First-principles data

crystal	space group	system	theory	remark	result
tetragonal arsenic anhydride	-	F_{O} center, Wyckoff position 4a at (0.44, 0.44, 0), chemical potentials set by the host's decomposition phases	r2SCAN with HSE06 band edges	further charges may be stable	formation energy with the Fermi level at midgap -0.17 eV
SmMoO4F	P2_1/c, #14	(010) surface, O-terminated, with O beneath, from the bulk band edges	r²SCAN	4f levels left out	E_vac − E_CBM 4.87 eV
MgSeO4 (magnesium selenate)	Pnma, #62	Cl_{O} center, 4c site (0.12, 0.25, 0.79)	r2SCAN with HSE06 band edges	further charges may be stable	zero-phonon transition energy for hole capture by the q = -1 defect 2.92 eV; Franck–Condon shift for hole capture at charge -1 0.81 eV; mean energy of the phonons coupled to hole capture by a centre of charge -1 59 meV; classical barrier height Eb for nonradiative h⁺ capture at q = -1 1.36 eV; emission maximum assuming radiative hole capture by a center of charge -1 2.11 eV; 300 K emission peak width (FWHM) for capture of a VBM hole by the -1 charge state 0.57 eV
zinc blende cadmium(II) telluride	F-43m, #216	H_{i}-Na_{Cd} complex	HSE	-	μ_spin(q = 0) 0 μB
BaSr2MgSi2O8	P-3m1	(10-10) surface, ending in half a plane of BaMg over 2 O and SrSiO2	r²SCAN	-	surface energy γ 1.21 J m⁻²
Ba2InO3F	P4/nmm	(102) surface, ending in O over In (out of InO), half a plane of Ba, O, O (out of InO) and F	r²SCAN	-	surface energy γ 0.79 J m⁻²
Zn0.75Mg0.25SiN2	Pna2_1, #33	random alloy	r²SCAN	-	average Mg–N nearest-neighbor distance 2.07 Å; average Zn–N nearest-neighbor distance 2.05 Å
β-dimagnesium diphosphate	-	self-trapped hole	r²SCAN	-	E_trap 0.99 eV; energy level above the valence band maximum 2.55 eV; structural distortion energy ΔE_dist 1.56 eV
BaSr15	P4/mmm, #123	(114) surface, BaSr15-terminated, with BaSr15 beneath	r²SCAN	-	mean in-plane tensile surface stress 0.0 N/m
KAgHfTe2Se	P21/m	Te vacancy, site 2e at 0.78 0.25 0.06, in the growth that favours it most	r2SCAN+rVV10 with HSE06 band edges	further charges may be stable	formation energy E_f of the defect with charge +2 for a Fermi level at the top of the valence band 1.59 eV; formation energy E_f of the defect with charge +1 for a Fermi level at the top of the valence band 1.64 eV; formation energy E_f of the defect with charge 0 for a Fermi level at the top of the valence band 1.30 eV
Ca3Ge2P4	P2_1/c, #14	(10-1) surface, Ge-terminated, with GeP beneath, from the bulk band edges	r²SCAN	-	E_vac − E_VBM 4.21 eV
gamma-dinickel orthosilicate	-	(111) surface, terminated by a half layer of Ni, with 4 O beneath, from the bulk band edges	r2SCAN+U	-	E_vac − E_VBM 4.62 eV
hexagonal Li2O2	P63/mmc	S on O's site, in equilibrium with the phases into which the crystal would decompose	r2SCAN with HSE06 band edges	further charges may be stable	formation energy E_f of the defect with charge +2 for a Fermi level at the top of the valence band 7.55 eV; formation energy E_f of the defect with charge +1 for a Fermi level at the top of the valence band 7.75 eV; formation energy E_f of the defect with charge 0 for a Fermi level at the top of the valence band 9.02 eV
Mg3VO4	Cmmm, #65	(201) surface, Mg3VO4-terminated, with Mg3VO4 beneath	r2SCAN+U	-	surface energy γ 1.18 J m⁻²
CaZnO2	Pna2_1, #33	Zn_{i} center	r2SCAN with HSE06 band edges	-	unpaired-spin count for q = +2 0.00; unpaired-spin count for q = +1 1; unpaired-spin count for q = 0 0.00
WTe2	R3m	-	r2SCAN+rVV10	-	calculated monolayer band gap 1.16 eV; calculated monolayer band gap with spin-orbit coupling 0.84 eV
Si2N2O (disilicon dinitride oxide)	-	Fe diffusing interstitially, orthorhombic, q = 0, unpaired electrons: 2	RPA+ on HSE06's orbitals	this method missed its lab check	[0 0 1] migration barrier 0.48 eV
HfO2 (hafnium(IV) oxide)	P4_2/nmc, #137	-	r2SCAN with HSE06 band edges	-	p-type doping limit above the VBM 1.93 eV
NaBr·2H2O	P2_1/c, #14	(010) surface, H-terminated, with O beneath, from the bulk band edges	r2SCAN+rVV10	-	E_vac − E_CBM 1.85 eV
MgZnSe2	R3m	Li on Zn's site, in the growth that favours it most	r2SCAN+rVV10 with HSE06 band edges	further charges may be stable	formation energy E_f of the defect with charge +1 for a Fermi level at the top of the valence band 1.61 eV; formation energy E_f of the defect with charge 0 for a Fermi level at the top of the valence band 0.99 eV; formation energy E_f of the defect with charge -1 for a Fermi level at the top of the valence band 1.57 eV
InAlSe3	C2/m	-	r2SCAN+rVV10	-	energy cost of exfoliation per unit area (ΔE_exf) 17.3 meV/Å^2; layer exfoliation energy (ΔE_exf) 44 meV/atom; ionisation energy of the monolayer 6.65 eV; electron affinity (EA) of a single layer 4.99 eV
C6H11N3	C2/c	N vacancy, site 8f at 0.22 0.03 0.06, in equilibrium with the phases into which the crystal would decompose	r2SCAN+rVV10 with HSE06 band edges	-	formation energy E_f of the defect with charge +1 for a Fermi level at the top of the valence band -1.21 eV; formation energy E_f of the defect with charge 0 for a Fermi level at the top of the valence band 2.04 eV; formation energy E_f of the defect with charge -1 for a Fermi level at the top of the valence band 4.91 eV
Ca2La2Pd15	R-3m, #166	-	r²SCAN	-	volume per atom 18.0 A^3/atom
half-Heusler yttrium palladium bismuthide	F-43m, #216	self-trapped hole	r²SCAN	no self-trapped carrier was found	E_trap 0.00 eV
Ge2SiO6	C2/c	O vacancy, site 8f at 0.25 0.05 0.71, in the growth that favours it most	r2SCAN with HSE06 band edges	further charges may be stable	formation energy with the Fermi level at midgap 0.36 eV
beta-trisilicon tetranitride	P6_3/m, #176	O_{i}-Al_{Si} complex	HSE	the host may rearrange around Al_Si–O_i(-3)	metastable (3-/2-) level relative to the valence band maximum 2.65 eV; metastable (3-/2-) level's depth below the conduction band minimum 3.12 eV
V3B2	P4/mbm, #127	dilute Si solute	r²SCAN	it replaces B; with a chemical potential of -1.99 eV for the replaced atom	enthalpy of solution from the pure element -0.54 eV
Ag2B2SeS3	C2, #5	F_{Se} center	r2SCAN with HSE06 band edges	-	unpaired-spin count for q = +1 0.00; unpaired-spin count for q = 0 1; unpaired-spin count for q = -1 0.00
AgPtO2	P2/m	interstitial H, in equilibrium with the phases into which the crystal would decompose	r2SCAN with HSE06 band edges	further charges may be stable	formation energy E_f of the defect with charge +1 for a Fermi level at the top of the valence band 0.34 eV; formation energy E_f of the defect with charge -1 for a Fermi level at the top of the valence band 3.45 eV
L12 ZrPt3	-	(100) surface, terminated by a half layer of Pt, with ZrPt beneath	r²SCAN	-	WF 4.78 eV
Ni2Hf0.25Ta0.75Al	Fm-3m, #225	random alloy	r²SCAN	-	volume per atom 13.3 A^3/atom
Cu2MgSiSe3S	Cm, #8	P_{Si} center	HSE	-	(0/+) level relative to the valence band maximum 1.35 eV; (0/+) level's depth below the conduction band minimum 0.87 eV; (-/0) level relative to the valence band maximum 1.52 eV; (-/0) level's depth below the conduction band minimum 0.70 eV